Simulation summary

| formula | case | theory | remark | result |
|---|---|---|---|---|
| SiI3N(C(CH3)(NCH3))(CH3) adsorbed on Ru/Si-terminated CsCl-type RuSi(110) | - | optB88-vdW//rev-vdW-DF2 | the same calculation in rev-vdW-DF2 missed its lab check; a lower, chelated state may have been missed | adsorption energy E$_{ads}$ (negative = bound) -1.22 eV; ΔE$_{form}$ against gas-phase CH$_4$, NH$_3$, SiH$_4$, HI and H$_2$ 0.48 eV |
| CH$_3$(ads) on Ru(0001) with an initial EtCp coverage of 1.9 per nm² | in-plane cell area 1.59 nm² | rev-vdW-DF2 | this method missed its lab check on clean surfaces | adsorption energy E$_{ads}$ (negative = bound) -2.24 eV |
| Sn(NMe2)4 adsorbed on fluorinated monoclinic HfO2(-111), with 18.3 F per nm² | coverage 0.76 per nm², intact | RPBE-D3//r²SCAN+rVV10 | not checked against measurements; the surface is metastable, as it has a lower form; a bond of the surface opens | adsorption energy (negative if bound) -2.69 eV |
| MoOI2 adsorbed on Si-terminated tetragonal MoSi2(112) | - | r²SCAN+rVV10//rev-vdW-DF2 | the same calculation in rev-vdW-DF2 missed its lab check; some starts fell apart, so it may be short-lived | adsorption energy E$_{ads}$ (negative = bound) -4.83 eV; E$_f$ (vs. Mo(s), HI(g), H$_2$O(g), H$_2$(g)) -4.03 eV |
| HfBr$_4$(ads) on TiN(111) with oxygen termination (1 ML, next nitrogen sites) and an H:O ratio of 1:3 in the terminating layer, H being bound to O | associative (non-dissociative) adsorption at 1.08 nm⁻² | r²SCAN+rVV10 | not checked against measurements; an idealized termination | adsorption energy (negative if bound) -1.38 eV |
| additional F adatom on Mo(321) already carrying 7.2 F atoms/nm² | in-plane cell area 1.11 nm² | RPBE//rev-vdW-DF2 | the same calculation in rev-vdW-DF2 missed its lab check on clean surfaces | adsorption energy E$_{ads}$ (negative = bound) -4.57 eV; adsorption energy penalty vs. the clean surface (positive = weaker binding) 0.79 eV |
| HN(CH$_3$)$_2$ adsorbate on Ni-terminated δ-Ni$_2$Si(100) (lattice axes b < a < c) | - | r²SCAN+rVV10//rev-vdW-DF2 | the same calculation in rev-vdW-DF2 missed its lab check | adsorption energy E$_{ads}$ (negative = bound) -1.70 eV; E$_{form}$ (ref. CH$_4$(g), NH$_3$(g), H$_2$(g)) 0.42 eV |
| Cu(iPr-amd) adsorbed on Al-terminated θ-CuAl2(001) precovered with 6.6 CH3 per nm² | 1.83 nm² cell, iPr-amd: N,N'-diisopropylacetamidinate | optB88-vdW//rev-vdW-DF2 | the same calculation in rev-vdW-DF2 missed its lab check on clean surfaces; the surface itself rearranges; the layer rearranges into a higher form than its reference, and a lower one may exist | adsorption energy E$_{ads}$ (negative = bound) -3.49 eV; adsorption energy penalty vs. the clean surface (positive = weaker binding) 0.94 eV |